Calculated properties

Q: What does rigid-ion Morse (force field) give for MgZnSi2O6 in Cm (+2% uniaxial strain along [010])?
A: The E(ε) − E(0) is 3.593 meV/atom and the uniaxial stress (+ tensile, − compressive) is 5.683 GPa.

Task: estimate the MACE-MPA-0 (machine-learned potential) result for AgScOS in P3m1.
Answer: formation enthalpy -1.52 eV per atom